Calculated properties

Within MEAM (force field), a (110)-oriented L10 CuNi surface (d_slab = 3.4 Å) is found to have a surface energy γ of 1.6 J/m^2.
A (10-10) slab of zirconium nitride (ZrN) (#194) (d_slab = 5.5 Å) was studied in PBEsol, where its surface energy γ equals 1.7 J/m^2.
Within SevenNet-0+D3(BJ) (machine-learned potential), a (110) slab of zirconium nitride fluoride (ZrNF) (#216) (d_slab = 7.3 Å) is found to have a surface energy γ of 0.8 J/m^2.
The (11-20) surface of ZrSiC2 (R3m) (8.2 Å film) was studied in PET-MAD-S 1.6 (machine-learned potential), where its surface energy γ equals 1.3 J/m^2.
The (11-20) surface of Ga3Al2P5 (R3m) (3.9 Å film) was studied in PBE, where its surface energy γ equals 0.6 J/m^2.
a (11-20)-oriented wurtzite aluminum nitride surface (d_slab = 7.8 Å) was studied in LDA (remark: doubtful: it includes the strain energy of another functional's geometry), where its surface energy γ equals 2.5 J/m^2.
Within PBEsol, a (001)-oriented GeSiO4 surface (#14) (d_slab = 7.0 Å) (remark: doubtful: it includes the strain energy of another functional's geometry) is found to have a surface energy γ of 1.7 J/m^2.
Within PBE, the (111) surface of L12 NbCo3 (Pm-3m) (8.3 Å film) (remark: doubtful: it includes the strain energy of another functional's geometry) is found to have a surface energy γ of 2.6 J/m^2.